CsY36N36 in P4/mmm, #123 by r2SCAN+rVV10 → volume 17.0 Å³/atom
Co2AlSb in P4/mmm, #123 by r²SCAN → volume 16.9 Å³/atom
Sb2AsSe in Cm, #8 by r2SCAN+D4 → density 6.31 g/cm³, energy above competing phases 122 meV/atom, states at Fermi level 0.32 per eV per atom
Mg8ZrHg7 in Pmm2, #25 by r²SCAN → shear modulus 21 GPa, Young's modulus 57 GPa
Ti3Se4Br2 in C2/m, #12 by GGA-PBEsol → formation energy -1.17 eV/atom
YUO4 in Fddd, #70 by r²SCAN → volume 12.9 Å³/atom
Ga2CrS4 in C2/m, #12 by r2SCAN+rVV10 → formation energy -0.84 eV/atom
ilmenite-type MgTiO3 by DD-RSH-CAM → calculated excess of the least direct gap over the band gap by DD-RSH-CAM 0.02 eV
half-Heusler LuAuSn by HSE → calculated least direct gap 1.30 eV, calculated band gap with spin-orbit coupling 0.00 eV
Nb3Ge in P4/mmm, #123 by r²SCAN → net magnetic moment 0.00 μB/atom
Ru4Zn2SnGe in P4/mmm, #123, (111) slab by r2SCAN+rVV10 → surface energy 2.14 J/m2
Cd2Ti4N3 in P-6m2, #187, face: (1 0 6) by r²SCAN → mean surface energy of the equilibrium shape 1.11 J/m², share of the equilibrium shape on its main form of face 54 %, flatness of the equilibrium shape 2.25, elongation of the equilibrium shape 1, sphericity of the equilibrium shape 0.78, formation energy of a 5 nm particle -1.230 eV per atom
CeSi in I41/amd, #141 by r²SCAN → shear modulus 39 GPa, Young's modulus 98 GPa
Li4Ca4Si2S5 in P-3m1, #164 by r²SCAN → formation energy -1.66 eV/atom
Sc6C4O in C2/m, #12, interstitial He atom (He_i) by r²SCAN → change of the cell's net moment with one He atom added 0.00 μB
AgGaSi3H2Cl3 in P-1, #2 by r²SCAN → density 2.93 g/cm³, energy above competing phases 70 meV/atom, cohesive energy 3.30 eV/atom
Y23Fe8SbO48 in P1, #1 by r2SCANh (remark: the magnetic order is undecided) → largest atomic moment 3.73 μB, magnetisation 0.33 T
Ca2CoMnSi2O10 in P-1 by r²SCAN → formation energy -2.60 eV/atom
Ti5CuAl4 in P4/m, #83, (211) slab by r²SCAN → work function 4.29 eV
UCoGa5 in P4/mmm, #123 by r²SCAN → largest atomic moment 2.16 μB, magnetisation 0.00 T, size of the spin polarisation at Fermi level 0.00 %, lead of parallel spins over the best other order -81 meV per magnetic atom
KVN2 in I-42d, #122 by r2SCAN+rVV10 → calculated least direct gap 1.27 eV
Zr3Pb2N2 in R-3m by r²SCAN → density 8.94 g/cm³, cohesive energy 5.73 eV/atom, states at Fermi level 0.612 per eV per atom
K2ZrSnTe4 in Pbcm, #57 by r2SCAN+rVV10 → volume 34.0 Å³/atom
NdPa2O6 in P-3m1, neutral O vacancy by r²SCAN (remark: 4f moments left out) → change of the net moment by a vacancy 0.24 μB